Q: What does HSE06 hybrid DFT give for CrGe8As7Te20 (Cm)?
A: The computed bandgap energy is 0.52 eV.

Q: What does r2SCAN+rVV10 give for Zn$_4$BeS$_5$ (No. 119)?
A: The computed bandgap energy is 3.09 eV.